Formula	Functional	Remark	Thermodynamic threshold (T = 0 K) [eV]
electron-attachment-induced fragmentation of vapor-phase GeHBr2 into GeBr2⁻ and neutral H	ωB97M-V//ωB97X-D3(BJ)	not checked against measurements	-0.30
gas-phase electron-impact dissociative ionization Pd(allyl) + e⁻ → allyl⁺ + Pd + 2e⁻	PBE0-D3(BJ)//ωB97X-D3(BJ)	not checked against measurements	9.87
gas-phase electron-impact dissociative ionization GaF2 + e⁻ → F⁺ + GaF + 2e⁻	CCSD(T)//ωB97X-D3(BJ)	not checked against measurements	20.22
the gas-phase dissociative ionization e⁻ + RhF6 → RhF5⁺ + F + 2 e⁻	r2SCAN-D4//ωB97X-D3(BJ)	not checked against measurements	14.74